First-principles data

Ag$_4$VWO$_8$ (space group F$\bar{4}$3m) by DFT (r2SCAN) => mean atomic volume 13.6 Å^3/atom
Fe4AlB4 (space group Immm), (010) surface by DFT (r2SCAN) => work function 4.35 eV
HfMoSi (space group Pnma) by DFT (r2SCAN) => RMS Fermi velocity v$_F$,rms 3.83 10⁵ m/s, plasma frequency along the a axis 3.22 eV, b-axis plasma frequency 2.77 eV, plasma frequency along the c axis 3.12 eV
W$_{16}$Mo$_{15}$Ru (space group Immm) by DFT (r2SCAN) => total magnetic moment per atom 0.00 μB per atom